Computed values

DFT (r2SCAN) predicts that an O atom (neighbours Zn at 1.93 Å (which has 4 O), Zn at 1.97 Å (4 O), In at 2.11 Å (6 O), Zn at 2.11 Å (4 O)) in a-In-Zn-O (cation ratio In:Zn = 1:1) (defect-free, quenched sample 5) (remark: not checked against measurements; a learned potential made the glass) has an initial-state O 1s binding energy relative to the average for oxygen in the defect-free film of -0.01 eV.
RPBE on r2SCAN geometries predicts that a Ta-on-Zr substitution (Ta_Zr) in B2Zr in P6/mmm (rich limits set by the pure elements or spontaneous vacancies, ignoring other compounds) (remark: not checked against measurements; may not be converged with the cell's size) has a solution energy of Ta under Zr-rich conditions, relative to bulk Ta of 0.90 eV and a solution energy of Ta under B-rich conditions, relative to bulk Ta of -2.09 eV.
DD-PBE0 on HSE06 geometries predicts that the C-C pair (C_O–C_O) in HfO4Zr in Pc (polar orthorhombic phase, Hf and Zr in alternate (001) planes, charge +1, spin 1/2, on the O site with 2 Hf and 2 Zr at a mean 2.19 Å and the O site with 2 Hf and 2 Zr at a mean 2.19 Å, about C1 symmetry, nucleus: Zr with 5 O at 2.04 to 2.25 Å and 2 C at 2.24 to 2.27 Å, 2.24 Å from the atom with the most spin) (remark: not checked against measurements; this charge is never the stable one; the sign means little, as η is near 1) has a quadrupolar coupling constant of ⁹¹Zr of 32.5 MHz.
r2SCAN+rVV10 predicts that the reaction Si-O + H2 → Si-H + H-O of one molecule with one Si-O bond in a-Al2SiO5 (at one 1.57 Å bond picked for a low transition state, with the attacked Si bonded to 4 O, and the leaving O to 1 Si and 1 Al at an angle of 121° to the bond) (remark: a learned potential made the glass; other bonds change too; the attacked bond doesn't fully break) has a ZPE correction to the barrier measured from the separated reactants (free gas and empty glass) of 0.15 eV.
PBEsol on HSE06 geometries predicts that Be on Al's site next to Ti on Al's site in wurtzite AlN in P63mc (charge -1, spin 1/2, about Cs symmetry, nucleus: Be with 4 N at 1.81 to 1.88 Å, part of the defect, 2.86 Å from the atom with the most spin) has a ⁹Be isotropic hyperfine interaction constant a of 0.32 MHz, an axial hyperfine constant (A∥ − a_iso)/2 of the ⁹Be nucleus of -0.40 MHz, an e²qQ/h (⁹Be) of -0.27 MHz and a net unpaired spin inside the atomic Voronoi polyhedron of 0.004 electrons.
RPBE predicts that a near-interface Ga dangling bond with three N back-bonds at SiO2 on both polar faces of GaN (0.7 Å into the GaN from interface 1, the Ga face, (0001), of GaN against SiO2, total charge 0, reaction: among the atoms of Ga-H + HF, a step that breaks Ga-H and F-H and forms Ga-F, Ga-H and H-H) (remark: one path at one site in one model; an end point may not be fully relaxed; the path dips below its start; not checked against measurements) has an EIS − [E(neutral passivated site) + E(HF, gas)] of -0.21 eV.
HSE06 on r2SCAN geometries gives cubic BN (F-43m) doped with Ge on 1.56% of the B sites (1.3×10²¹ cm⁻³) (periodic array of neutral dopants, at the undoped r2SCAN lattice, no spin-orbit coupling) (remark: not checked against measurements) a shift of the valence band maximum on doping, referenced to the host atomic cores of -0.040 eV, an unfolded weight at the valence band edge Ev of 99 %, a percentage contribution of germanium to the valence band maximum (VBM) of 0.3 %, a ΔE_CBM (doped minus undoped, host cores aligned) of -0.187 eV, a conduction-band-edge spectral weight after doping of 98 % and a Ge share of the CB edge of 6.1 %.
r2SCAN on HSE06 geometries predicts that the Zr-La pair (Zr_Hf–La_Hf) in HfO2 in Pca21 (charge 0, spin 1/2, about C1 symmetry) (remark: a lower, rearranged state exists; the electron may be partly the host's own) has a total hafnium spin population of -0.02 electrons, a total lanthanum spin population of 0.03 electrons, a total oxygen spin population of 0.99 electrons and a total zirconium spin population of 0.00 electrons.